First-principles data

* cubic perovskite strontium ferrate(IV) in Pm-3m, No. 221: PBEsol+DMFT largest lasting magnetic moment of any d shell in the paramagnetic regime 3.703 Bohr magnetons, highest instantaneous on-site magnetic moment of the d electrons 3.870 Bohr magnetons
* MgHfZrPd in P4mm, No. 99: PET-OMAD-S (machine-learned potential) bulk modulus K 83 GPa